{"compound": "Y3ZrO6", "space_group": "R3, no. 146", "system": "treated as non-magnetic", "method": "r²SCAN", "ΔE_f [eV/atom]": -3.69}
{"compound": "Ca3GeSi2O9", "space_group": "P-1, no. 2", "method": "HSE", "ΔE_f [eV/atom]": -2.88}
{"compound": "PdBe8Sn3Si4As16", "space_group": "I-4, no. 82", "method": "r²SCAN", "ΔE_f [eV/atom]": -0.22}
{"compound": "Li3Ni2SbO6", "space_group": "C2/m, no. 12", "method": "r2SCAN+U", "ΔE_f [eV/atom]": -1.84}
{"compound": "PbS (lead sulfide)", "space_group": "Cmcm, no. 63", "method": "r2SCAN+rVV10", "ΔE_f [eV/atom]": -0.65, "observed": "PbS (Fm-3m): formation enthalpy = -100 kJ/mol (298 K)"}
{"compound": "Mn3CoSi", "space_group": "P213", "method": "r²SCAN", "ΔE_f [eV/atom]": -0.28}
{"compound": "V2O3(SeO4)2", "space_group": "P2_1/c, no. 14", "method": "r²SCAN", "ΔE_f [eV/atom]": -1.43}
{"compound": "Zr6CN2", "space_group": "C2/m, no. 12", "method": "r²SCAN", "ΔE_f [eV/atom]": -1.13}
{"compound": "Nb2Te", "space_group": "P4/nmm, no. 129", "method": "r2SCAN+D4", "ΔE_f [eV/atom]": -0.35}
{"compound": "K4Sn3Se8", "space_group": "Ccce, no. 68", "method": "r2SCAN+rVV10", "ΔE_f [eV/atom]": -0.94}
{"compound": "Hf6Rh7Al16", "space_group": "Fm-3m, no. 225", "method": "GGA-PBEsol", "ΔE_f [eV/atom]": -0.80}
{"compound": "HfSnO4", "space_group": "I41/a", "method": "r2SCAN+rVV10", "ΔE_f [eV/atom]": -2.83}
{"compound": "CdSb2O6", "space_group": "P-31m, no. 162", "method": "r²SCAN", "ΔE_f [eV/atom]": -1.54}
{"compound": "RbBa4Sb3O", "space_group": "I4/mcm, no. 140", "method": "r2SCAN+rVV10", "ΔE_f [eV/atom]": -1.57}
{"compound": "Sr3Fe3TaSi2O14", "space_group": "P321, no. 150", "method": "r²SCAN", "ΔE_f [eV/atom]": -2.75}
{"compound": "CrCd16Sn15As24P8", "space_group": "P1, no. 1", "method": "r2SCAN+rVV10", "ΔE_f [eV/atom]": -0.16}
{"compound": "BaSeF", "space_group": "C2/m, no. 12", "method": "r²SCAN", "ΔE_f [eV/atom]": -2.91}
{"compound": "La3GeCl3", "space_group": "I4_132, no. 214", "method": "r2SCAN+rVV10", "ΔE_f [eV/atom]": -2.03}
{"compound": "LiAlGeTe4", "space_group": "I-4, no. 82", "method": "r2SCAN+rVV10", "ΔE_f [eV/atom]": -0.47}
{"compound": "MgMnGeO4", "space_group": "P4122", "method": "r2SCAN+U", "ΔE_f [eV/atom]": -2.34}
{"compound": "Ta2NbAlB8", "space_group": "P6/mmm, no. 191", "method": "r²SCAN", "ΔE_f [eV/atom]": -0.54}
{"compound": "Ag2GeTe2S", "space_group": "Cmc2_1, no. 36", "method": "r²SCAN", "ΔE_f [eV/atom]": -0.12}
{"compound": "ScAsTe4", "space_group": "Pmn2_1, no. 31", "system": "treated as non-magnetic", "method": "rev-vdW-DF2", "ΔE_f [eV/atom]": -0.47}
{"compound": "Sr3PtP4", "space_group": "Immm", "method": "r²SCAN", "ΔE_f [eV/atom]": -1.12}
{"compound": "Cd4ZnS5", "space_group": "I-4", "method": "r2SCAN+rVV10", "ΔE_f [eV/atom]": -0.82}
{"compound": "Cu2ZnGeTe3S", "space_group": "Cm, no. 8", "method": "r2SCAN+rVV10", "ΔE_f [eV/atom]": -0.27}
{"compound": "NaBi2FeO6", "space_group": "R3, no. 146", "method": "r2SCAN+U", "ΔE_f [eV/atom]": -1.43}
{"compound": "Cs16AgCu15Se16", "space_group": "C2/m", "method": "HSEsol", "ΔE_f [eV/atom]": -0.82}
{"compound": "Zr4CuN2", "space_group": "I4/mmm, no. 139", "method": "r²SCAN", "ΔE_f [eV/atom]": -1.17}
{"compound": "InAsTe3", "space_group": "R3m, no. 160", "method": "r²SCAN", "ΔE_f [eV/atom]": -0.17}
{"compound": "Ba2AuBi", "space_group": "Fm-3m", "method": "r²SCAN", "ΔE_f [eV/atom]": -1.04}
{"compound": "CaYBiSe4", "space_group": "Pnma", "method": "HSE", "ΔE_f [eV/atom]": -1.51}